Within DFT (r2SCAN), the recoil ejection of TiF from the surface of fluorinated anatase TiO2(101), with 5.2 terminal F and 5.2 bridging F per nm² (TiF with its shared ligands kicked outward normal to the surface, its Ti bonded to 5 surface O atoms and its F atoms making 1 bonds to surface Ti, Ti 2.80 Å under the uppermost atom, 1.16 nm², 0 K) (remark: on a coarse k-mesh that may miss the band edges) is found to have a theoretical slab E$_g$ before the momentum kick of 2.89 eV.
Within DFT (r2SCAN), the recoil ejection of AlF from the surface of reconstructed F-terminated amorphous Al$_2$O$_3$ (COM kick to AlF along the outward normal, 3 Al-O bonds to slab, group's Al at depth 1.40 Å from topmost atom, A$_{cell}$ = 1.11 nm², T = 0 K) (remark: a learned potential made the glass; on a coarse k-mesh that may miss the band edges) is found to have a theoretical slab E$_g$ before the momentum kick of 4.74 eV.